DFT results

Within HSE06, a neutral Zn-on-Au antisite (next to 1 Au and 11 Zn) in Au3Zn13 in Amm2 (32-atom cell, Au-rich) (remark: doubtful: it includes the strain energy of another functional's geometry) is found to have a defect formation enthalpy ΔH$_{f}$ of 0.81 eV. Within LDA, a neutral Ga vacancy (site 1 of 3) in hexagonal barium gallium silicide (Ba$_{2}$Ga$_{3}$Si) in P$\bar{6}$m2, No. 187 (relative to the pure elements, supercell of 24 atoms) (remark: doubtful: it includes the strain energy of another functional's geometry) is found to have a defect formation enthalpy ΔH$_{f}$ of 1.72 eV. Within HSE06, neutral antisite Cu on the Yb sublattice in hexagonal YbCu$_{2}$ intermetallic in P6$_{3}$/mmc, No. 194 (Yb-rich case, periodic cell with 36 atoms) (remark: doubtful: it includes the strain energy of another functional's geometry) is found to have a defect formation enthalpy ΔH$_{f}$ of -0.13 eV. Within SevenNet-0 (machine-learned potential), a neutral Ir interstitial in Ba2Ir3O8 in C2/m (26-atom cell, from the pure elements) is found to have a defect formation enthalpy ΔH$_{f}$ of 3.45 eV. Within SevenNet-l3i5 (machine-learned potential), neutral antisite Zr on the Pt sublattice in cubic Zr$_{6}$PtPd intermetallic in Pm$\bar{3}$, No. 200 (relative to the pure elements, supercell of 32 atoms) is found to have a defect formation enthalpy ΔH$_{f}$ of 2.64 eV. Within r²SCAN+D3(BJ)-ATM, a neutral Au-on-As antisite in K2AuAsS4 in P21/m (32-atom cell, from the pure elements) (remark: doubtful: it includes the strain energy of another functional's geometry) is found to have a defect formation enthalpy ΔH$_{f}$ of 3.64 eV. A neutral Sn vacancy in orthorhombic Y$_{5}$Ni$_{2}$Sn intermetallic in Fmmm, No. 69 (relative to the pure elements, supercell of 32 atoms) was studied in TM (remark: doubtful: it includes the strain energy of another functional's geometry), where its defect formation enthalpy ΔH$_{f}$ equals 3.16 eV. Within optB88-vdW, a neutral W vacancy in orthorhombic tungsten indium oxide (WInO$_{4}$) in Cmmm, No. 65 (relative to the pure elements, supercell of 24 atoms) (remark: doubtful: it includes the strain energy of another functional's geometry) is found to have a defect formation enthalpy ΔH$_{f}$ of 6.50 eV.